Computed values

crystal & theory & remark & light transmittance τ$_v$ (10 nm film, DMFT) [%] & R(633 nm) from DMFT [%] \\
\hline
6H-perovskite Ba$_3$MgO$_9$Ru$_2$ & r²SCAN+DMFT at 600 K with no U on the anions & as a metal, which may be false & 70.6 & 17 \\